Calculated properties

compound & case & theory & remark & result \\
\hline
beta-Si$_{3}$N$_{4}$ & N monovacancy, on the N site with 3 Si neighbours at a mean 1.73 Å, net spin 0 μB at charge +3 and 1 μB at charge +2 & HISS & one charge is never the lowest (negative U) & configuration-coordinate difference ΔQ between the q = +3 and q = +2 equilibrium geometries 3.69 amu^½ Å; largest atomic displacement between the +3 and +2 charge states 0.45 Å \\
an adatom of Te on free-standing monolayer GaTe & - & HSE06 & a charge is only barely stable & thermodynamically stable charge state with the Fermi level at mid-gap 0.00 e; stable charge state, max. 1 e; most negative stable charge state 0.00 e \\
CH$_{3}$C(C)NC adsorbed on CoSi(100) exposing both Co and Si atoms & - & rev-vdW-DF2 & - & nearest surface Co distance from adsorbate C 1.79 Å; nearest surface Si distance from adsorbate C 1.83 Å; largest C-N bond length inside the adsorbate 1.41 Å; maximum C–C bond distance in the adsorbate 1.51 Å; C–H bond length in the adsorbate 1.10 Å \\
bare Co(0001) & reaction Ru(tmm)(CO)3 → C7H5O3Ru* + H* (by C-H scission; Ru(tmm)(CO)3 = tricarbonyl(trimethylenemethane)ruthenium) at a full inhibitor layer of ethanol (bound by EtOH → C2H5O* + ½ H2; 5.4 per nm²), less one molecule per cell,, 1.47 nm² cell & r2SCAN+rVV10 & not checked against measurements; the inhibitors move aside, over an unknown barrier; the reference layer relaxed to a lower form & reaction energy from the separated reactants to the adsorbed products 0.17 eV \\
trigonal LiNbO$_{3}$ & Ru in an interstitial position & DD-RSH-CAM & a lower state may be missing; less sure for a partly filled d or f shell; the guest may have taken a host atom's site; this method missed its lab check & trap level E$_{t}$ − E$_{v}$ (5+/4+) 2.47 eV; trap depth E$_{c}$ − E$_{t}$ (5+/4+) 3.82 eV; trap level E$_{t}$ − E$_{v}$ (4+/3+) 3.31 eV; trap depth E$_{c}$ − E$_{t}$ (4+/3+) 2.98 eV; trap level E$_{t}$ − E$_{v}$ (3+/2+) 3.77 eV; trap depth E$_{c}$ − E$_{t}$ (3+/2+) 2.52 eV \\
free-standing 2H-MoS$_{2}$ monolayer containing Cl_S next to V_S in the opposite S sublayer & - & dielectric-dependent range-separated hybrid r2SCAN & - & thermodynamically stable charge state with the Fermi level at mid-gap 0.00 e; stable charge state, max. 1 e; most negative stable charge state -1 e \\
amorphous Al$_{2}$O$_{3}$ on amorphous Si$_{3}$N$_{4}$ & interface 2 & HISS & one small model of the interface; the same calculation in HSE06 missed its lab check & height of the valence band edge of amorphous Si$_{3}$N$_{4}$ above that of amorphous Al$_{2}$O$_{3}$ 2.35 eV; conduction band edge offset between amorphous Si$_{3}$N$_{4}$ and amorphous Al$_{2}$O$_{3}$ (positive when the Si$_{3}$N$_{4}$ edge is lower) -1.12 eV \\
amorphous SiO$_{2}$ (densified) & one triplet O2 molecule, at one cell's bottleneck, in a ring of 7 Si and 7 O atoms, centred 1.87 Å from the nearest atom of the undisturbed glass, closest contact O to O 2.36 Å & PBE0-D3(BJ) on r2SCAN+rVV10 geometries & not checked against measurements; the glass is a bond-switching model; the search can miss sites where the gas takes an electron or reacts & E$_{a}$ for permeation (highest transition state on the easiest route through the glass vs. the free gas) 2.15 eV; diffusion barrier (highest point on the lowest-barrier path through the glass, relative to the lowest-energy site) 1.91 eV \\
slab model of the antipolar orthorhombic Pbca ZrO$_{2}$ (100) surface (free-standing, 6 cation layers) & indexed on a 10.1 × 5.3 × 5.1 Å cell, with 3 H2O taken up on each face per 27 Å² cell & r2SCAN+rVV10 & not checked against measurements & relative change in interlayer spacing from the bulk value for cation layers 1 and 2 (layer 1 at the surface, mean of the two faces) -0.4 %; relative change in interlayer spacing from the bulk value for cation layers 2 and 3 (layer 1 at the surface, mean of the two faces) -0.1 %; relative change in interlayer spacing from the bulk value for cation layers 3 and 4 (layer 1 at the surface, mean of the two faces) 0.1 % \\
one Ga atom on free-standing monolayer 1H-MoS2 with two neighbouring empty S columns & where it lands & r2SCAN+rVV10 & - & electrons lost by Ga according to Bader charge analysis 0.47 e; Hirshfeld atomic spin moment, Ga 0.01 μB; total spin magnetic moment 1 μB; nearest-neighbor Ga–Mo distance 3.03 Å \\
interstitial H near the interface of amorphous SiO2 on amorphous InGaZnO4 & 3.5 Å into the amorphous InGaZnO4 from interface 1, bonded to 1 O at charge +1, bonded to 1 Ga at charge -1 & HSE06 & one site in one model & integrated spin density in charge state +1 0.00 μB; nearest-neighbour distance of the H atom (H–O), q = +1 1 Å; IAO partial charge on H (charge state +1) 0.38 e \\
Co/1T-HfSe$_{2}$ monolayer with one upper-face Se monovacancy (one Co atom, no substrate) & - & RPBE on r2SCAN+rVV10 geometries & the same calculation in r2SCAN+rVV10 missed its lab check & binding energy at the most stable site, relative to the free atom (positive = bound) 3.80 eV; E$_{TS}$ − E$_{free}$ atom for penetration through the sheet -2.23 eV; most favorable site energy, adatom on the perfect sheet as reference -0.89 eV; energy at the through-sheet saddle point with respect to an adatom on the defect-free sheet 0.68 eV \\